DFT results

compound  space group  case  functional  electron affinity χ [eV]
AlGaN<sub>2</sub>(11-20) surface  R3m, rhombohedral  4.7-Å-thick slab  HSEsol  3.58